First-principles data

Calculations on CdCu2GeS2Se2 (space group No. 42) with PET-OMAD-S (machine-learned potential) yield a G_Hill of 24.10 GPa, a polycrystalline Young's modulus (Hill) of 64.79 GPa, a ν_H of 0.344, a longitudinal sound velocity v_l (polycrystalline) of 4.373 km s⁻¹, a transverse acoustic velocity v_T in polycrystalline form of 2.131 km s⁻¹ and an elastic Debye temperature θ_D of 258.8 K. With PET-OMAD-S (machine-learned potential), we obtain for AuBa2O2I (space group No. 166) a G_Hill of 10.93 GPa, a polycrystalline Young's modulus (Hill) of 29.97 GPa, an elastic modulus C11 of 60.03 GPa, an elastic modulus C12 of 36.25 GPa, an elastic modulus C13 of 25.28 GPa and an elastic modulus C33 of 56.64 GPa.